DFT results

We ran a fit to the RPA's screening (on r2SCAN's bands) on ordered ZnTe0.8S0.2 [P3m1] and found that its reciprocal screening length is 1.18 Å⁻¹. We ran r2SCAN on MoNb3 [Fm-3m] and found that its ρ_calc is 9.00 g/cc, its signed distance to the hull of all other phases (positive above) is 21 meV/atom, its cohesive energy per atom is 6.29 eV atom⁻¹ and its electronic density of states at the Fermi level N(EF) is 1.08 per eV per atom. When Ba2LuNbO6 [Fm-3m] is calculated with r2SCAN, the computed band gap is 3.47 eV. When kosmochlor (CrNaO6Si2) is calculated with Boltzmann equation in r2SCAN+U (remark: without scattering by spins), the ratio of κph along the most conductive direction to that along the least conductive (300 K, Boltzmann equation, r²SCAN+U) is 1.61, the lowest directional κL at 300 K (r2SCAN+U, phonon BTE) is 7.61 W/m·K and the mean phonon thermal conductivity κph at 300 K calculated using r2SCAN with a Hubbard U correction is 9.38 W/m·K.